Simulation summary

Formula; Theory; d(Sc–Cl) at the transition state for the bond being cleaved [Å]; TS Cl···Al distance (bond formation) [Å]; Imaginary frequency of the transition state (magnitude, rigid slab) [cm-1]; Total net Bader charge of the adsorbed species in the TS geometry [e]; ZPE correction to the forward barrier [eV]
chlorination of AlH2* to AlH2Cl* by adsorbed scandocene chloride leaving Cp2Sc* on the Al/Sc-terminated (111) face of Al3Sc; rev-vdW-DF2; 4.06; 2.55; 81; -0.53; -0.03